Q: What does r2SCAN+rVV10 give for Sr8PtN4 (space group R-3m)?
A: The ρ_calc is 4.44 g/cm3, the energy above the convex hull of competing phases is 19 meV/atom, the E_coh is 3.87 eV atom⁻¹ and the density of states at the Fermi level is 0.13 per eV per atom.

Task: estimate the G0W0 with spin-orbit coupling result for ZnIn2SnO6 (space group R3).
Answer: theoretical band gap Eg 3.4 eV

Q: What does HSE06 give for CsAs2Te4 (space group P1)?
A: The theoretical band gap Eg is 1.1 eV.

Task: estimate the r2SCAN+U result for SrNiF4 (space group Cmc21).
Answer: ρ_calc 4.59 g/cm3 and energy above the convex hull of competing phases 14 meV/atom

Q: What does r2SCAN give for Sr3Pt3Si (space group Pmmn)?
A: The second-highest principal plasma energy divided by the highest is 0.94, the solar absorptance αs (flat surface) is 48 %, the visible light transmittance of a film 10 nm thick is 36 %, the −ε1/ε2 at 633 nm is 0.20, the reflectance (633 nm) is 51 % and the reflectance difference between polarizations at 633 nm is 13 points.

Task: estimate the r2SCAN+rVV10 result for CdGa4As4S (space group I-4) (temperature: 300).
Answer: lattice thermal conductivity κL in the c direction at room temperature from the phonon BTE with the r2SCAN functional 6.73 W m⁻¹ K⁻¹

When Sc2S3 (Fddd) is measured, the band gap is 2.8 eV.
Task: estimate the G₀W₀@r2SCAN result for scandium(III) sulfide (Sc2S3) (space group Fddd) (gap: G0W0, wavelength: 589, thickness: 500).
Answer: theoretical G₀W₀ quasiparticle gap to which the spectrum is aligned 2.50 eV

Task: estimate the r2SCAN result for ordered Hf0.2Zr0.8C (space group I4/m).
Answer: net spin moment 0.0 Bohr magnetons per atom